Simulation summary

* IrTiO4 [I41md, no. 109]: MACE-MPA-0 (machine-learned potential) bulk modulus K 216 GPa
* Sb2Se2Te [C2/m, no. 12]: r²SCAN+D3(BJ) bulk modulus K 34 GPa
* Sr3PSb [Pmmn, no. 59]: r²SCAN bulk modulus K 37 GPa
* Y4Mg5Ca [P4/mmm, no. 123]: GGA-PBEsol bulk modulus K 39 GPa